First-principles data

gallium monophosphide, point defect Co_Ga, 1 in 27
functional: SevenNet-l3i5 (machine-learned potential)
substitution energy: 0.86 eV

Hf5Ge3 (P63/mcm), Al substituting for Ge, 1 in 12
functional: GGA-PBEsol
substitution energy: 1.04 eV

Ti2MoSb (P4/mmm), Ta substituting for Ti, 1 in 16
functional: r²SCAN
substitution energy: 0.66 eV

In7AlAs5Sb3 (No. 6), point defect Te_As (site 1 of 5), 1 in 10
functional: r2SCAN+rVV10
remark: doubtful
substitution energy: 0.43 eV

NbPt2 (No. 71), point defect Ag_Nb, 1 in 9
functional: PET-MAD-S 1.6 (machine-learned potential)
substitution energy: 2.43 eV

Fe4CoPt3 (No. 12), point defect Pd_Pt (next to 4 Co and 8 Fe), 1 in 12
functional: r2SCAN+rVV10
remark: doubtful: the cells may differ in a second way, such as a distortion that only some of them made, so their differences needn't come from the stated change
substitution energy: 0.31 eV

InBiS, point defect Se_S in a sheet, 1 in 12
functional: PBEsol+D3(BJ)
remark: doubtful: it includes the strain energy of another functional's geometry
substitution energy: 0.34 eV

SnSi2N4 (No. 6), point defect Cr_Si (site 3 of 4), 1 in 8
functional: LDA
remark: doubtful: it includes the strain energy of another functional's geometry
substitution energy: 3.10 eV